1. InSb (space group F-43m), slip by 1/2[1-10] on the (111) plane, in the glide set: HSE06 on r²SCAN geometries (remark: not checked against measurements; the cell has little or no gap) unstable stacking-fault energy, also relaxed sideways 928 mJ/m²
2. CdTe (space group F-43m), slip by 1/2[1-10] on the (111) plane, in the shuffle set: HSE06 on r²SCAN geometries (remark: not checked against measurements) unstable stacking energy, atoms relaxed only perpendicular to the fault plane 511 mJ/m²
3. ZnSe (space group F-43m), slip by 1/2[1-10] on (111), in the shuffle set, under 2% compressive biaxial strain in the plane: DFT-r2SCAN (remark: not checked against measurements) unstable stacking-fault energy, also relaxed sideways 724 mJ/m², fractional slip displacement at the energy maximum, with lateral as well as normal relaxation 0.5
4. W (space group Pm-3n), slip on (011) with slip vector [100], between atomic planes 0.89 Å apart: LDA on r²SCAN geometries (remark: not checked against measurements) unstable stacking-fault energy, also relaxed sideways 2523 mJ/m²